crystal  space group  case  theory  remark  result  observed
Ru₁₉Er₅P₁₂  P6̄2m, hexagonal  -  DFT-r2SCAN  -  formation energy -0.94 eV atom⁻¹  -
Mg₅Te₄Se  P3m1, trigonal  Li dopant on a Mg site (LiMg)  derived from HSE06, and from the study of a defect (r2SCAN+rVV10, against HSE06's band edges, with one trapped carrier's self-interaction removed)  -  depth of the dopant acceptor level from the nearest band edge 0.58 eV  -
Pd₁₆B₃  C2/c, monoclinic  (010) facet  DFT-r2SCAN  -  workfunction 5.02 eV  -
orthorhombic WTe₂  -  -  optB86b-vdW  -  formation energy -0.08 eV atom⁻¹  formation enthalpy = -38 kJ/mol (single crystal, 298.15 K, fluorine combustion calorimetry)
Al₂Sr₃P₄  C2/c, monoclinic  gap: HSE06, wavelength: 589, thickness: 500  r2SCAN with independent particles and HSE06's gap, where absorption reaches 1 per μm  0.60 eV above the gap  absorption onset (α = 1 μm⁻¹) 2.55 eV  -
MoCa₃O₆  P2₁/c, monoclinic  element: O  DFT-r2SCAN  -  surface oxygen vacancy formation energy 4.15 eV  -
BeIr₂Si  Fm3̄m, cubic  -  DFT-r2SCAN  -  D_calc 14.80 g/cm3; formation energy ΔEcp relative to the most competing phases 63 meV per atom; cohesion energy 6.36 eV atom⁻¹; DOS at the Fermi level 0.27 per eV per atom  -
FeNi2  Immm  (013) surface  DFT-r2SCAN  -  surface formation energy 2.21 J/m²  -
Mg5Ag3  I4/mcm  -  DFT-r2SCAN  -  D_calc 4.80 g/cm3; formation energy ΔEcp relative to the most competing phases 18 meV per atom; cohesion energy 2.30 eV atom⁻¹; DOS at the Fermi level 0.17 per eV per atom  -
MgHf3N  Cmcm  interstitial B  DFT-r2SCAN  -  B binding energy (one added atom) -0.11 eV; relaxation volume Ω_rel of an interstitial boron atom 7.2 Å^3; M_tot(host cell + one B atom) − M_tot(host cell) 0.00 μ_B  -
GaBiO₃  R3c, rhombohedral  -  DFT-HSE06  -  calculated band-gap energy 4.29 eV  -
Cu16Ga15MoSe24S8  P1  -  DFT-r2SCAN  the magnetic order is undecided  magnetic moment per atom 0.02 Bohr magnetons per atom  -
Sr6Ga5N  R-3c  -  DFT-r2SCAN  -  atomic volume 27.6 Å3/atom  -
ScGe  Cmcm, orthorhombic  -  DFT-PBEsol  -  atomic volume 18.6 Å3/atom  -
TiLi₂Br₆  R3̄, rhombohedral  -  r2SCAN with spin-orbit coupling  -  spin splitting at the top of the valence band with the r2SCAN meta-GGA 0.000 meV; r2SCAN k-linear spin-splitting coefficient at the VBM 0.00 eV Å; Rashba-like share of the spin pattern at the top of the valence band (r2SCAN meta-GGA) 0.00 %; CB-edge spin splitting Δc from r2SCAN 0.000 meV; r2SCAN k-linear spin-splitting coefficient at the CBM 0.00 eV Å  -
In₃Pd  Cmcm, orthorhombic  (170) facet  DFT-r2SCAN  -  workfunction 4.25 eV  -
benitoite-type TiBaGe₃O₉  -  (101̄0) facet  DFT-r2SCAN  may be polar  surface formation energy 1.25 J/m²  -
Sr24ZrTi7O40  I-4m2  -  r2SCANh  -  formation energy -3.19 eV atom⁻¹  -
AuPd₂La  P4/mmm, tetragonal  (111) facet  DFT-r2SCAN  -  surface formation energy 0.85 J/m²  -
Al₃Ta₅C  P6₃/mcm, hexagonal  Fe at an interstitial site (Feᵢ)  DFT (LDA)  -  Fe binding energy (one added atom) -2.50 eV; relaxation volume Ω_rel of an interstitial iron atom 13.4 Å^3; M_tot(host cell + one Fe atom) − M_tot(host cell) 0.00 μ_B  -
RhScSb  F4̄3m, cubic  -  RPBE  +0.20 eV and −0.55 eV on other faces  RPBE adsorption energy of N 0.05 eV  -
V₄Fe₂O₁₃  P2₁/c, monoclinic  -  r2SCAN+U  -  formation energy -2.17 eV atom⁻¹  -
Zn4TeSe3  I-42m  (102) surface  r2SCAN+rVV10  -  surface formation energy 0.51 J/m²  -
BiInS2  P21/m  -  DFT-HSE06  -  calculated minimum direct band gap 0.25 eV  -
K3La(PO4)2  P21/m  -  DFT-r2SCAN  -  D_calc 3.62 g/cm3; formation energy ΔEcp relative to the most competing phases -45 meV per atom; cohesion energy 5.40 eV atom⁻¹  -
Hg₂MgSe₂S  Cmc2₁, orthorhombic  -  DFT-HSE06  -  calculated band-gap energy 1.25 eV  -
wolframite NbInO₄  -  -  DFT-r2SCAN  -  r2SCAN full-QHA average linear CTE at room temperature 4.5 ppm/°C; percentage of the positive CTE contribution offset by negative-Grüneisen modes at room temperature (r2SCAN) 3 %  -
W₂Ta  Fmmm, orthorhombic  -  DFT-r2SCAN  -  formation energy -0.07 eV atom⁻¹  -
Cr₈Mg₃CaF₄₈  P1̄, triclinic  -  r2SCAN+U+rVV10  -  atomic volume 12.1 Å3/atom  -
SnGaCa₂  Amm2, orthorhombic  -  DFT-r2SCAN  -  magnetic moment per atom 0.00 Bohr magnetons per atom  -
ZnMg₂O₃  Immm, orthorhombic  -  r2SCAN+rVV10  -  D_calc 4.79 g/cm3; formation energy ΔEcp relative to the most competing phases 23 meV per atom; cohesion energy 4.86 eV atom⁻¹  -
CdTl₂GeTe₄  I4̄2m, tetragonal  (110) facet  DD-RSH-CAM, as a correction to r2SCAN+rVV10  about 1.2 eV more on a face of like energy  ionisation energy (DD-RSH-CAM) 3.89 eV; EA (DD-RSH-CAM) 3.62 eV  -